Formula & Space group & Theory & Remark & Mixing enthalpy with respect to Cm MgZn$_5$S$_5$Se and Cm MgHg$_5$S$_5$Se [meV/atom] \\
\hline
Hg$_4$ZnMgS$_5$Se & No. 8 & LAK & doubtful: it includes the strain energy of another functional's geometry & 4.082 \\